sternbergite (Fe2AgS3)
functional: r2SCAN and HSE06
wavenumber ν̃ of the most intense IR line: 346 cm^-1
absolute infrared intensity of the most intense band: 366 km/mol
sum of infrared (IR) band intensities: 1206 km/mol
highest LO frequency of the IR-active modes: 411 cm^-1

InZnF3 in Cmcm
functional: r2SCAN+rVV10 and r2SCAN
wavenumber ν̃ of the most intense IR line: 194 cm^-1
absolute infrared intensity of the most intense band: 326 km/mol
sum of infrared (IR) band intensities: 1404 km/mol
highest LO frequency of the IR-active modes: 455 cm^-1